formula  symmetry  theory  volume [Å³ per atom]
SrLaRh intermetallic  Cmcm  BEEF-vdW  33.7
Zr3Ta3Al2  R32  DFT (PBEsol)  18.7